Crystal; Case; Functional; σin-plane, mean (+ tensile, − compressive) [GPa]
P21/c ZrO₂ with 6.25% of the cations replaced by Ga, charge-balanced by O vacancies at 1.56% site concentration; lattice-matched to the polar phase's (001) plane under -2% biaxial strain, own minimum-energy orientation, cation disorder from a single Zr₃₀Ga₂O₆₃ SQS; r²SCAN+rVV10; -8.1